BiVC$_2$ [P3m1], sheet, 2 layers
functional: vdW-DF-C09
density of states within about 0.2 eV of the Fermi level: 0.483 states/eV per atom

LiFeP [P4/nmm], Cu$_{\mathrm{Fe}}$ defect, 1 in 8
functional: PET-OMat-S (machine-learned potential)
substitution energy: 0.94 eV

Hf$_2$Ti$_2$N$_4$Br$_3$Cl [Pm]
functional: PBE+D3(BJ)
mean distance from Cl to its 2 nearest neighbours: 2.576 Å
mean distance from Br to its 2 nearest neighbours: 2.653 Å

SnSi$_4$C$_5$ [R3m], In$_{\mathrm{Si}}$ defect (site 3 of 4), 1 in 16
functional: r²SCAN+rVV10
remark: doubtful: it includes the strain energy of another functional's geometry
substitution energy: 3.62 eV

Ge2As2Te5 [P-3m1], B substituting for Ge, 1 in 8
functional: rev-vdW-DF2
remark: doubtful: the moment doesn't fit the electron count, so bands are partly filled on this k-mesh
net spin moment of the cell: 0.563 μB
largest spin moment on one atom: 0.070 μB

Cd4SeS3 [P-43m]
functional: PBE
density: 4.806 g/cm³
mean distance to the nearest neighbour: 2.588 Å
lattice constant a: 5.999 Å
mean distance from S to its 4 nearest neighbours: 2.578 Å
mean distance from Se to its 4 nearest neighbours: 2.659 Å

NbRh [P4/mmm], (110) surface, 10.0 Å film
functional: r²SCAN+rVV10
work function: 4.45 eV

SrSnS2 [P21/c]
functional: PBEsol
volume: 25.4 Å³/atom

LiPSe$_2$ [Cc], V$_{\mathrm{Se}}^{0}$ defect (2-fold site), under +2.4% of biaxial strain in the (100) plane (on the ordered crystal's own axes), 32-atom cell
functional: HSE06@PBE
calculated widest gap near the Fermi level: 1.653 eV
calculated gap between filled and empty levels: 1.653 eV

YAl$_3$N$_4$ [P3m1], (11$\bar{2}$0) surface, 6.5 Å film
functional: HSE06
calculated band gap: 3.18 eV

Cs2LiCl3 [Cmcm]
functional: PBE
calculated band gap: 5.13 eV

GeSi$_{11}$ [P3m1], V$_{\mathrm{Si}}^{0}$ defect (site 10 of 11), 36-atom cell
functional: rVV10
remark: doubtful
net spin moment of the cell: 0.108 μB
largest spin moment on one atom: 0.021 μB

Ta2SSe3 [R3m], sheet, 2 layers
functional: LDA
work function: 5.81 eV

Mo2SeTe3, sheet
functional: HSE06
remark: doubtful: the step to a band edge, which was taken from another method's bands, may not hold here
ionization energy: 4.63 eV

B2 PdCu, (110) surface, 8.5 Å film
functional: EAM (force field)
remark: doubtful: this method may have relaxed the cell to another structure than the given one
surface energy: 1.53 J/m2

Ga-Al-Bi compound Ga2AlBi3 [I-4m2], (100) face, slab thickness = 6.7 Å
functional: PBE
remark: doubtful: it includes the strain energy of another functional's geometry
surface energy: 0.35 J/m2

Si$_2$CGe [P3m1], (11$\bar{2}$0) surface, 3.5 Å film
functional: PBEsol
ionization energy: 4.74 eV

NbWS$_2$Se$_2$ [Cm], sheet, 1 layer
functional: PBE+D3(BJ)
density of states within about 0.2 eV of the Fermi level: 0.636 states/eV per atom

HfZrGeTiO8 [I-4]
functional: PBEsol
elastic constant C33: 328.2 GPa
elastic constant C44: 38.07 GPa
highest zone-centre vibration of the computed cell: 768.1 cm⁻¹

HfTaSe$_3$Te [Pm], V$_{\mathrm{Se}}^{0}$ defect (site 5 of 6), 24-atom cell, from the pure elements
functional: PBE+D3(BJ)
defect formation energy: 3.34 eV

HfTiMoN3 [Pm]
functional: MACE-MPA-0 (machine-learned potential)
shear modulus (Hill average): 101.2 GPa
Young's modulus (Hill average): 266.4 GPa
highest zone-centre vibration of the computed cell: 555.2 cm⁻¹
Poisson's ratio (Hill average): 0.317
longitudinal speed of sound in a polycrystal: 6.313 km/s
transverse speed of sound in a polycrystal: 3.270 km/s

aluminum trichloride [C2/m, #12], two-dimensional crystal, 1 layer thick
functional: rev-vdW-DF2
ionization energy: 8.05 eV

CrTaC$_2$ [R$\bar{3}$m], (10$\bar{1}$0) surface, 4.4 Å film
functional: PW91
density of states within about 0.2 eV of the Fermi level: 0.441 states/eV per atom
spin polarisation near the Fermi level: 19.30 %
largest spin moment on one atom: 2.038 μB

ZnS (zinc sulphide), (110) film, about 10 Å thick
functional: PBEsol
ionization energy: 6.03 eV

β-bismuth tetratitanate
functional: PBE
calculated widest gap near the Fermi level: 2.132 eV
calculated gap between filled and empty levels: 2.132 eV
measured: Bi2Ti4O11 (monoclinic, C2/c): optical gap = 3.24 eV (powder, UV-Vis diffuse reflectance)

Fe2Ni [P-3m1], (10-11) surface, 7.9 Å film
functional: PBEsol
net moment: 2.00 μB/atom

TiSiC$_2$ [P6$_3$mc], (10$\bar{1}$0) surface, 11.1 Å film
functional: PBE
surface energy: 1.73 J/m2

SnPtSe$_4$ [Imma], In$_{\mathrm{Pt}}$ defect, 1 in 4
functional: PBE
calculated widest gap near the Fermi level: 0.446 eV
calculated gap between filled and empty levels: 0.000 eV

In$_2$AlSb$_3$ [P3m1], (11$\bar{2}$0) surface, 9.0 Å film
functional: LDA
mean distance to the nearest neighbour: 2.703 Å
distance between the film's outermost nuclei: 7.514 Å
shortest distance between two atoms: 2.624 Å

NiAg$_2$Al$_3$ [P4/mmm], (110) surface, 6.3 Å film
functional: PBE
surface energy: 0.97 J/m2

InGa$_2$P$_3$ [Cmc2$_1$], (110) surface, 11.6 Å film
functional: WC
ionization energy: 5.38 eV

TaNb$_2$BiO$_{10}$ [Amm2]
functional: PBE
lattice constant a: 7.253 Å
lattice constant b: 7.248 Å
lattice constant c: 9.640 Å